Calculated properties

gaseous RuCp(SiH3)(CO)2⁺, doublet, cation of: dicarbonyl(cyclopentadienyl)(silyl)ruthenium by ωB97X-D3(BJ) -> C-Ru-Si bond angle 80 deg, ∠Cp–Ru–Si 108 deg